Simulation summary

HSE06 predicts that the Ba_Hf–Si_Hf center in monoclinic hafnium dioxide [P2_1/c] has a net spin moment (charge -2) of 0 μB.